## BrCl₅RbScZn (space group No. 1)
PBEsol results
highest zone-centre vibration of the computed cell: 316.7 cm⁻¹
energy of mixing from RbScZnBr6 and RbScZnCl6 in the P312 structure: -0.281 meV/atom

## Ga₂MnS₂Se₂ (space group No. 1)
HSE06 results
net magnetic moment: 0.71 μB per atom